| Crystal | Space group | Functional | Average volume per atom [A^3/atom] |
|---|---|---|---|
| hexagonal VLaGe$_3$ | P6$_3$/mmc, hexagonal | r²SCAN | 20 |